Calculated properties

## zirconium niobium ruthenium carbide ZrNbRuC [P-6m2]
PET-MAD-S 1.6 (machine-learned potential) results
remark: without LO-TO splitting
highest optical phonon frequency at Γ: 557 cm^-1